1. Rb2Ge3Te5 (C2/m): PET-MAD-S 1.6 (machine-learned potential) formation energy per atom -0.5 eV per atom
2. TiNbAlC (P-3m1, #164): rSCAN (remark: doubtful: it includes the strain energy of another functional's geometry) formation energy per atom -0.7 eV per atom
3. Pd₃Al (Fm-3m, #225): PET-MAD-S 1.6 (machine-learned potential) formation energy per atom -0.6 eV per atom
4. La4PTe2Se (P2/m): GGA-PBEsol formation energy per atom -1.8 eV per atom
5. Li₂UO₄ (lithium monouranate) (Cmmm, #65): r2SCAN+D3(BJ) formation energy per atom -2.8 eV per atom [expt.: Li2UO4 (Pnma): formation enthalpy -1968.2 kJ/mol, or -2.9141 eV/atom (298.15 K)]
6. Nb₂W₂S₇Se (P3m1, #156): r2SCAN+rVV10 (remark: doubtful: it includes the strain energy of another functional's geometry) formation energy per atom -1.1 eV per atom
7. Ba₂Zn₂Sn (C2/c, #15): PET-OMAD-S (machine-learned potential) formation energy per atom -0.3 eV per atom
8. UCo4Sn (F-43m): DFT-LDA formation energy per atom -0.1 eV per atom